Computed values

Crystal & Space group & Theory & Volume [Å³/atom] \\
\hline
GaAl₂P₃ & Imm2 & GFN1-xTB (tight binding) & 22 \\